Calculated properties

With r2SCAN meta-GGA, we obtain for the manganese rhodium arsenide Mn3RhAs4 (space group P2/m) an average Bader charge of Mn of 0.91 e, an average Bader charge of Rh of -0.11 e and an average Bader charge of As of -0.66 e.
With r2SCAN meta-GGA, we obtain for the Sr-Zn-Sn compound Sr2Zn2Sn (space group C2/m) a bulk modulus B_0 of 36 GPa.